Calculated properties

Formula & Space group & Case & Method & Remark & Electron affinity χ [eV] \\
\hline
(11-20) NaYS2 surface & R-3m & 4.0 Å film & PBE & - & 2.52 \\
(11-20) In3Ga2AsSb4 surface & R3m & 6.8 Å film & PBE & - & 4.35 \\
BiSb3Te6 & - & neutral point defect V_Te (site 5 of 6) in a sheet, 20-atom cell & PBEsol & doubtful & 4.36 \\
(11-20) GdLaO3 surface & P3m1 & 3.8 Å film & PBEsol & - & 1.59 \\